Simulation summary

harmonic transition-state theory on RPBE//rev-vdW-DF2 gives the reaction RhH(PF3)4* → RhH(PF3)3* + PF3* on Rh(111) precovered with 5.1 P per nm² (1.57 nm² cell) (remark: the reactant is unbound in this method, so this means little) a log10 of the forward rate constant in s⁻¹ at 200 °C of 1.2, a log10 of the forward rate constant in s⁻¹ at 300 °C of 3.4 and a log10 of the forward rate constant in s⁻¹ at 400 °C of 4.9.

r2SCAN with semicore states gives an In atom (bonded to 6 O at 2.08 to 2.57 Å) in amorphous-phase In₂O₃ (non-defective cell, melt-quench realization 4) (remark: such values missed their lab check, which had only other elements; a learned potential made the glass) a ¹¹⁵In quadrupolar coupling constant C_Q of -222 MHz.

harmonic transition-state theory on rev-vdW-DF2 gives the reaction CHOH* → HCO* + H* on Si-terminated tetragonal MoSi2(112) (remark: this method missed its lab check on barriers) a log10 of the reverse reaction rate per site in s⁻¹ at unit coverages and 300 °C of 1.9.

optB88-vdW//r2SCAN+rVV10 gives the reaction O-[C6H11]* + MoCl5 → O-MoCl4* + [C6H11]Cl at a full inhibitor layer of 3-hexyne (bound by hexyne + H* → C6H11*; 2.7 per nm²) on OH-terminated amorphous TiO₂ (4.1 OH nm⁻²) (slab cell with a surface area of 1.46 nm²) (remark: not checked against measurements; one patch of a glass that a learned potential made) an E(adsorbed products) − E(separated reactants) of -1.64 eV.

PBE0-D3(BJ)//ωB97X-D3(BJ) predicts that the gas-phase dissociative electron attachment e⁻ + CrO3 → CrO2⁻ + O (remark: not checked against measurements; the double hybrid and the other functionals disagree) has a thermochemical threshold at 0 K of 1.45 eV.

RPBE + transition-state theory with r2SCAN vibrations predicts that Al3Y (P63/mmc) (0.2 at.% excess Y) (remark: the same calculation in r2SCAN missed its lab check on diffusion in compounds; a lower path may exist) has an Arrhenius activation energy of the c-axis mass-transport diffusion coefficient of Al (not the tracer coefficient) at 300 °C of 1.48 eV, a log₁₀(Dc / cm² s⁻¹) for net Al transport at 100 °C (non-tracer) of -22.5, a log₁₀(Dc / cm² s⁻¹) for net Al transport at 300 °C (non-tracer) of -15.8 and a log₁₀(Dc / cm² s⁻¹) for net Al transport at 400 °C (non-tracer) of -13.8.

RPBE//r2SCAN+rVV10 predicts that the reaction O-H* + Hf(NEtMe)4 → O-Hf(NEtMe)3* + HNEtMe (first ligand exchange) on hydroxylated β-Ga₂O₃(010) with a terminal-OH coverage of 5.8 per nm² and a bridging-OH coverage of 5.8 per nm² (lateral cell area of 1.37 nm²) (remark: r2SCAN+rVV10 missed its lab check on barriers; a barrierless path may exist; a lower path may exist) has an activation barrier from the adsorbed state of 0.27 eV, a TS energy vs. separated reactants of 1.42 eV, an Ea,rev (from adsorbed products) of 0.76 eV and an effective energy barrier including the desorption step (largest climb from any state to any later state) of 1.42 eV.

DD-PBE0 on HSE06 geometries gives Sb replacing N in β-Si₃N₄ (defect charge -3, S = 1/2, N position (3 × Si, d_avg = 1.74 Å), ~C1 point symmetry) (remark: this charge is never the stable one) a sum of N atomic spin populations of 0.32 electrons, a sum of Sb atomic spin populations of 0.25 electrons and a sum of Si atomic spin populations of 0.43 electrons.

HSE06 predicts that a Ge dangling bond (backed by two Ge and one Si) near the interface of SiO2 on relaxed Si0.25Ge0.75(001) (0.5 Å into the Si0.25Ge0.75 from interface 2) (remark: one site in one model; this method failed its lab check on Si and SiC) has a U_eff = E(q+1) + E(q−1) − 2E(q) at q = 0 of 0.55 eV.

HSE06 predicts that a Mo interstitial defect in monoclinic HfO₂ (P2₁/c) (lowest-energy configuration for each charge state) (remark: not checked against measurements) has a ΔV_rel (q = +1, EF = EV) of 15.0 Å³ and a relaxation volume at charge +1, Fermi level at the bottom of the conduction band of 15.0 Å³.

HSE06 on r2SCAN geometries gives an O atom (bonded to 1 In, 1 Ga and 2 Zn at 1.87 to 2.36 Å) in amorphous phase of In-Ga-Zn-O with 1:2:1 cation stoichiometry (non-defective cell, melt-quench realization 2) (remark: such values missed their lab check; a learned potential made the glass) a ¹⁷O quadrupolar coupling constant C_Q of -2.60 MHz.

PW6B95-D3(BJ)//ωB97X-D3(BJ) predicts that the gas-phase abstraction reaction of H atoms with ZrF₄ to give ZrF₃ and HF (remark: the same calculation in ωB97M-V missed its lab check on transition metals' reaction enthalpies) has a ΔrH(298 K) of 85.1 kJ mol⁻¹.

PBEsol + non-self-consistent spin-orbit coupling on rescaled r2SCAN geometries predicts that an isolated 1.33 nm thick (111) slab of cubic Ir (Fm-3m) (6 ML, T = 300 K, I ∥ [10-1]) (remark: not checked against measurements) has a ballistic electrical conductance per unit width with a rigid -0.2 eV shift of the Fermi level of 29.3 G₀/nm, a ballistic electrical conductance per unit width with a rigid -0.1 eV shift of the Fermi level of 29.5 G₀/nm, a ballistic electrical conductance per unit width with a rigid +0.1 eV shift of the Fermi level of 28.6 G₀/nm and a ballistic electrical conductance per unit width with a rigid +0.2 eV shift of the Fermi level of 28.1 G₀/nm.

harmonic transition-state theory on RPBE//rev-vdW-DF2 gives the reaction HCl* + O* → OH* + Cl* on Si-terminated C54-TiSi2(111) (remark: a lower minimum lies just before the saddle) a log10 of the forward reaction rate per site in s⁻¹ at unit coverages and 200 °C of 10.7, a log10 of the forward reaction rate per site in s⁻¹ at unit coverages and 300 °C of 10.8 and a log10 of the forward reaction rate per site in s⁻¹ at unit coverages and 400 °C of 10.9.

LAK on r2SCAN geometries predicts that an O atom (neighbours Ga at 1.82 Å (which has 3 O), In at 2.12 Å (5 O), In at 2.43 Å (6 O); 3.49 Å from the defect) at an O vacancy holding one H (charge 0; as H on metal; the missing O was bonded to 2 In, 1 Ga and 1 Zn; nearest metals Zn at 1.9 Å, Ga at 1.9 Å, In at 2.0 Å, In at 2.4 Å and Zn at 3.2 Å) in a-InGaZnO₄ model prepared by cooling at 3 K/ps (remark: not checked against measurements; a learned potential made the glass; it may ionize in a larger cell; this form is never the stable one in HSE06) has a ¹⁷O isotropic hyperfine coupling constant of -46.7 MHz, a smallest-magnitude principal value of the ¹⁷O hyperfine tensor of -31.1 MHz, a principal ¹⁷O hyperfine coupling constant of intermediate magnitude of -31.6 MHz and a largest-magnitude ¹⁷O A-tensor principal component of -77.4 MHz.

optB88-vdW//rev-vdW-DF2 gives the dissociation of adsorbed CH₂ into adsorbed CH and H on Mo(111) (remark: not checked against measurements) a reaction energy at infinite separation of the adsorbed species of -0.43 eV.

r2SCAN+rVV10 gives the reaction O-H* + SiMe3(OMe) + NH3 → O-SiMe3* + MeOH + NH3 (first ligand exchange) on hydroxylated α-cristobalite SiO₂(101) with 4.9 single silanols per nm² (lateral cell area of 1.63 nm²) a length of the newly formed Si-O bond in the product of 1.65 angstrom.

r2SCAN+rVV10 gives the etch step (*Ge)(*GeH)2GeF + HF(g) + HF(g) → (*Ge)(*GeH)GeF2 + *GeH2 + HF(g) (HF breaking the Ge-Ge chain bond, with a second HF as the proton's relay) on Ge(110) with a monolayer of H (one on each outermost Ge atom) (1.36 nm² slab model) (remark: this method missed its lab check on barriers) an energy barrier from the adsorbed reactants to the transition state of 2.25 eV, an ETS (relative to separated reactants) of 1.34 eV and an Ea,rev (from adsorbed products) of 1.34 eV.

r2SCAN + T-matrix and Boltzmann transport predicts that Si on Be's site in wurtzite BeO (P63mc) (charge +2, no free-carrier scattering, 1e20 defects/cm³, 300 K, relaxation-time approximation) (remark: this method missed its lab check on dopants that give free carriers; the defect's scattering is probably a little low) has a frequency up to which the spectral thermal conductivity integrates to 50% of κ_lat of 7.3 THz and a phonon mean free path at 50% cumulative thermal conductivity of 65 nm.

r2SCAN-D4/SMD//B3LYP-D4 with 12 explicit outer waters gives [Zn(NH₃)(H₂O)₅]²⁺(aq) ⇌ [Zn(NH₃)(OH)(H₂O)₄]⁺(aq) + H⁺(aq) (remark: the same calculation in ωB97M-V/SMD missed its lab check; the method's mean absolute error on like measurements is 2.6 log units) an acidity constant pK_a at 25 °C of 6.3.

r2SCAN-D4//ωB97X-D3(BJ) gives the gas-phase ligand exchange IrCl3 + Si2H6 → IrHCl2 + SiH3SiH2Cl (remark: not checked against measurements; the saddle lies below the separated products; strong spin-orbit coupling is left out) an activation enthalpy at 298 K relative to the separated reactants on the triplet surface of -115.2 kJ mol⁻¹.

HSE06 + Boltzmann transport with a constant relaxation time predicts that tetragonal In1 Ni2 Y2 (P4/mbm) (after r2SCAN structural relaxation) (remark: the same calculation in r2SCAN missed its lab check on Hall coefficients for a constant mean free path; a component's sign depends on the scattering that is assumed) has an ordinary low-field Hall coefficient RH for B ∥ a at 295 K (negative for electrons) of -1.44 ×10⁻¹⁰ m³/C, a low-field ordinary Hall coefficient RH at 295 K for B ∥ c of -0.764 ×10⁻¹⁰ m³/C and an ordinary RH at 295 K (low-field limit, directional average, negative if electron-like) of -1.22 ×10⁻¹⁰ m³/C.

HSE06 gives polar o-HfO₂ co-doped with cation-site Al (12.5%) and anion-site F (6.25%) (σ = 0, Hf₂₈Al₄O₆₀F₄ SQS (one configuration), monodomain, direction 1 = longest axis, direction 3 = +P defined from the fluorite structure) (remark: not checked against measurements; a more distorted form of the stress-free polar phase is lower; uncertain, as one strain is very soft) a 33 component of the piezoelectric strain tensor d of -5.5 pm/V, a 31 component of the piezoelectric strain tensor d of -20.8 pm/V, a 32 component of the piezoelectric strain tensor d of 0.8 pm/V, a 15 component of the piezoelectric strain tensor d of -24.7 pm/V and a 24 component of the piezoelectric strain tensor d of 1.9 pm/V.

B2GP-PLYP-D3(BJ)//ωB97X-D3(BJ) predicts that the gas-phase dissociative ionization e⁻ + Ir(thd) → Ir + thd⁺ (rearranged) + 2 e⁻ (thd: 2,2,6,6-tetramethyl-3,5-heptanedionato) (remark: not checked against measurements; includes a large, rough spin-orbit shift) has a thermochemical threshold at 0 K of 9.45 eV.

DD-PBE0 on HSE06 geometries predicts that Mg replacing Si in 4H-SiC (4H polytype, charge +1, spin 3/2, on the quasi-cubic site of Si, about C3v symmetry, nucleus: C with 3 Si at 1.86 Å and 1 Mg at 2.16 Å, with the most spin, mean of 4 alike) has a carbon-13 contact hyperfine coupling of 10.8 MHz, a dipolar ¹³C hyperfine coupling constant T (A∥ = a_iso + 2T) of 13.4 MHz and an integrated spin magnetization in the atom's Voronoi volume of 0.435 electrons.

LDA on r2SCAN+rVV10 geometries predicts that an isolated slab with 6 metal-atom layers built from bulk ferroelectric Pca21 HfO₂ in the (001) orientation (polar axis c, 1×2 cell, with 2 × (OH⁻ added on the positive face and H⁺ added on the negative face), doped with 1 Al for Hf and 1 F for O per 52 Å² cell, dopants in the outermost cation layer at the polarization's negative face) (remark: not checked against measurements; sensitive to the arrangement of H) has a Δ[E_vac(+P face) − E_vac(−P face)] on doping of -1.02 eV.

r²SCAN gives an O atom (bonded to 4 Zn; 3.09 Å from the defect) at an O vacancy holding two H (charge +2; as one H on metal and a hydroxyl; the missing O was bonded to 1 In and 3 Zn; nearest metals In at 2.0 Å, Zn at 2.1 Å, Zn at 2.3 Å, Zn at 2.8 Å and Zn at 3.1 Å) in amorphous In-Ga-Zn oxide (In:Ga:Zn = 3:1:1) (remark: not checked against measurements; a learned potential made the glass; without the cell's charged background, about 0.2 eV higher per unit of positive charge; with the core hole its sign may differ) an O 1s binding energy shift in the initial-state approximation, relative to the O mean in the pristine film of 0.81 eV and an initial-state O 1s core-level shift (CLS) from the same atom's binding energy in the pristine structure of 0.44 eV.

ωB97X-D3(BJ) gives gaseous SnH2Ph⁺ (singlet, cation of: dihydrido(phenyl)tin) a Hirshfeld charge of the tin atom of 0.82 e, a partial charge (Hirshfeld) per terminal H on the central Sn of -0.01 e and a Hirshfeld charge on the phenyl ligand of 0.21 e.

ωB97M-V/C-PCM//B3LYP-D4 predicts that HF₂⁻-induced Si–Si cleavage of Si(SiH₃)(OH)₂-SiH₃ in water (cluster model for Si) (explicit solvation by 3 further H2O, 1 mol dm⁻³ etchant, by an associative mechanism) (remark: this method missed its lab check) has a Gibbs free energy of association of the separated reactants into the reactant complex at 25 °C of 9.6 kJ mol⁻¹, a G(TS1) − ΣG(isolated reactants) at 25 °C (Si–F bond formation and 2 H transfers) of 44.7 kJ mol⁻¹, a free energy of intermediate 1 (adduct) at 25 °C with respect to the separated reactants of 32.1 kJ mol⁻¹, a relative Gibbs energy of TS2 (Si-Si cleavage, 25 °C, separated reactants = 0) of 44.7 kJ mol⁻¹, a G_rel of intermediate 2 after bond scission and attachment of a new group to the center (25 °C, reference: separated reactants) of 33.9 kJ mol⁻¹ and a ΔG of the product complex vs. separated reactants (25 °C) of -112.6 kJ mol⁻¹.

B2GP-PLYP-D3(BJ)//ωB97X-D3(BJ) predicts that the gas-phase dissociative electron attachment e⁻ + ZrCpBr2 → ZrCpBr + Br⁻ (remark: not checked against measurements) has a thermochemical threshold at 0 K of 1.31 eV.

ωB97M-V//ωB97X-D3(BJ) predicts that gaseous AsI3 (name: arsenic triiodide) has a vertical ionization potential of 9.08 eV.

ωB97X-D3(BJ) gives the gas-phase silylation Pt(CH3)2(cod) + Si2H6 → Pt(SiH3)(CH3)(cod) + SiH3CH3 (cod: 1,5-cyclooctadiene) an entropy change at 298 K and 1 bar from the separated reactants to the singlet activated complex of step 1 of 2 of -191.1 J/(mol K) and a zero-point part of the activation enthalpy with respect to the separated reactants in step 1 of the 2-step singlet mechanism of 11.8 kJ mol⁻¹.